Computed values

With DFT-PBEsol, we obtain for Ga2Ho (Fd-3m, #227) (remark: doubtful: the cells may be in different spin or electronic states, so their differences needn't come from the stated change) a magnetic moment of 1.18 μB per atom.